Li3Ni2SbO6 (C2/m)
functional: r2SCAN+U
theoretical direct gap Eg^dir: 3.77 eV

CoMnS2 (Pmc21)
functional: DFT-HSE06
electronic band gap at the HSE06 level: 2.04 eV

potassium thallium iron oxide (KTlFe2O4) (R-3)
functional: r2SCAN+U
crystal density: 5.43 g/cm^3
decomposition energy (negative if stable): 5 meV per atom

Mn2Pt3O8 (R-3m)
functional: r2SCAN+U
net magnetization: 0.00 Bohr magnetons per atom

Zr-Ta-Ru compound ZrTaRu2 (Fm-3m), no spin
functional: DFT-PBE
volume per atom: 16.6 Å^3/atom

platinum titanium fluoride (PtTiF6) (R-3)
functional: DFT-HSE06
theoretical direct gap Eg^dir: 3.38 eV

Ag2O (I41/amd)
functional: DFT-PBE
crystal density: 8.19 g/cm^3
decomposition energy (negative if stable): 73 meV per atom
cohesive energy Ec: 2.74 eV atom⁻¹
DOS at EF: 0.40 per eV per atom
experiment: Ag2O (Pn-3m): cohesive energy = 849.32 kJ/mol (enthalpy of atomisation at 298.15 K); Ag2O (cubic, Pn-3m): density = 7.14 g/cm³ (289.65 K)

Ti-V-Ir compound Ti5VIr2 (P-4m2)
functional: DFT-r2SCAN
formation enthalpy: -0.60 eV atom⁻¹

Zr6NiTe2 (P-62m)
functional: DFT-r2SCAN
G-modulus: 66.2 GPa
modulus of elasticity: 168 GPa

MnIn2CrO7 (C2/m)
functional: r2SCAN+U
formation enthalpy: -1.92 eV atom⁻¹

cesium nickel fluoride (CsNi3F12) (P-3)
functional: r2SCAN+U
theoretical electronic band gap: 1.04 eV

nickel zirconium chloride (NiZrCl6) (Pnn2)
functional: r2SCAN+U
G-modulus: 20 GPa
modulus of elasticity: 48.9 GPa

cesium copper tungsten selenide (CsCuWSe4) (I-4), element: Cs
functional: r2SCAN+rVV10, harmonic
r2SCAN rms vibrational amplitude of Cs per Cartesian direction at 298 K: 0.161 Å

HoTeF (P-3m1)
functional: r2SCAN+rVV10
crystal density: 6.80 g/cm^3
decomposition energy (negative if stable): 510 meV per atom

NiFeO(SO4) (C2/c)
functional: r2SCAN+U
maximum local magnetic moment: 3.39 μ_B
magnetization: 0.00 T
magnetic energy difference ΔE = E_other − EFM (lowest-energy other order): -26 meV per magnetic atom

CoNiPt5 (Amm2)
functional: DFT-r2SCAN
net magnetization: 0.65 Bohr magnetons per atom

Na3Tl5S8 (C2)
functional: DFT-r2SCAN
crystal density: 5.49 g/cm^3
cohesive energy Ec: 2.92 eV atom⁻¹

lithium molybdenum oxide (LiMo4O8) (P2)
functional: r2SCAN+U
volume per atom: 11.0 Å^3/atom

calcite-type AlBO3
functional: AFQMC on cohesion (with the RPA's size correction)
atomisation energy per atom calculated with AFQMC: 6.60 eV atom⁻¹
proportion of the cohesion energy arising from correlation effects: 28 %

titanium manganese antimonide (TiMnSb2) (P-3m1)
functional: r2SCAN+rVV10
volume per atom: 21.5 Å^3/atom

cadmium zinc chloride (CdZnCl4) (I-4)
functional: r2SCAN+rVV10
net magnetization: 0.00 Bohr magnetons per atom

cesium cerium ytterbium fluoride (CsCeYbF6) (F-43m)
functional: r2SCAN+U
volume per atom: 21.7 Å^3/atom

bismuth cobalt osmium oxide (Bi3CoOs3O13) (Cm)
functional: DFT-r2SCAN
net magnetization: 0.09 Bohr magnetons per atom

Sc-Ti-Pt-In compound ScTiPt2In (P42/mnm)
functional: DFT-r2SCAN
crystal density: 11.05 g/cm^3
decomposition energy (negative if stable): 16 meV per atom
cohesive energy Ec: 5.50 eV atom⁻¹
DOS at EF: 0.60 per eV per atom

thulium lutetium oxide (TmLuO3) (R-3)
functional: DFT-r2SCAN
volume per atom: 13.7 Å^3/atom

Na2SnSiO5 (P4/nmm)
functional: DFT-r2SCAN
net magnetization: 0.00 Bohr magnetons per atom

LiOsO2F2 (P21212)
functional: DFT-r2SCAN
crystal density: 7.00 g/cm^3
decomposition energy (negative if stable): 18 meV per atom
cohesive energy Ec: 4.85 eV atom⁻¹

strontium copper indium sulfide (SrCuInS3) (Cmcm)
functional: r2SCAN+rVV10
volume per atom: 20.5 Å^3/atom

Mn2Fe2GeN5 (C2)
functional: DFT-r2SCAN
crystal density: 5.39 g/cm^3
decomposition energy (negative if stable): 36 meV per atom
cohesive energy Ec: 4.66 eV atom⁻¹
DOS at EF: 0.28 per eV per atom

potassium cadmium chloride (K2Cd3Cl8) (R-3m)
functional: r2SCAN+rVV10
net magnetization: 0.00 Bohr magnetons per atom

K-Pt-Au compound K4PtAu2 (I-42d)
functional: DFT-r2SCAN
net magnetization: 0.00 Bohr magnetons per atom

potassium zirconium sulfide (KZrS2) (P-3m1)
functional: DFT-r2SCAN
mass fraction released as S in the first step: 8.2 %